crystal & method & remark & n-type SBH [eV] & p-type SBH [eV] \\
\hline
W(100) (Im3̄m) contact to AlF₃(011̄2) (R3̄c) & r2SCAN+rVV10 with HSE06 band edges & this method failed a lab check: a barrier's change between two metals on one substrate & 3.30 & 7.44 \\
Fd-3m LaRu2(100) on Cmcm Gd3NbO7(010) & r2SCAN+rVV10 with HSE06 band edges & this method failed a lab check: a barrier's change between two metals on one substrate; 4f levels left out & 0.336 & 3.92 \\
ThTe(111) (Pm3̄m) contact to WSe₂(0001) (P6₃/mmc) & r2SCAN+rVV10 with HSE06 band edges & this method failed a lab check: a barrier's change between two metals on one substrate & 0.367 & 1.05 \\
Au(110) (Fm3̄m) contact to BiCuS₂(001) (Pnma) & r2SCAN+rVV10 with HSE06 band edges & this method failed a lab check: a barrier's change between two metals on one substrate & -0.143 & 1.35 \\
Tl(0001)/1L MoSi₂N₄ junction & r2SCAN+rVV10 with HSE06 band edges & this method failed a lab check: a barrier's change between two contacts, against spectra & 0.0604 & 2.32 \\
TaS₂(0001) (P6₃/mmc) contact to ZrO₂(100) (P4₂/nmc) & r2SCAN+rVV10 with HSE06 band edges & this method failed a lab check: a barrier's change between two metals on one substrate & 4.35 & 1.35 \\
ThN(100) (Fm3̄m) contact to BaS(100) (Fm3̄m) & r2SCAN+rVV10 with HSE06 band edges & this method failed a lab check: a barrier's change between two metals on one substrate & 0.106 & 2.96 \\
Ca on Ge(001) & r2SCAN with HSE06 band edges & - & 0.227 & 0.425 \\
NiSb(101̄0) (P6₃/mmc) contact to LaAlO₃(110) (Pm3̄m) & r2SCAN+rVV10 with HSE06 band edges & this method failed a lab check: a barrier's change between two metals on one substrate & 2.04 & 2.83 \\
CdTe(001) with a RhSi overlayer & r2SCAN with HSE06 band edges & this method failed a lab check: a barrier's change between two contacts on one III–V crystal; this method failed a lab check: a barrier's change between two nitrides or other such compounds on Si or Ge & 0.253 & 0.990 \\
Ti₃AlN(110) (Pm3̄m) contact to RbErS₂(101̄4) (R3̄m) & r2SCAN+rVV10 with HSE06 band edges & this method failed a lab check: a barrier's change between two metals on one substrate; 4f levels left out & 0.674 & 2.49 \\
I4/mcm Mo5Si3(100) on I-42d SiO2(001) & r2SCAN+rVV10 with HSE06 band edges & this method failed a lab check: a barrier's change between two metals on one substrate & 3.36 & 4.47 \\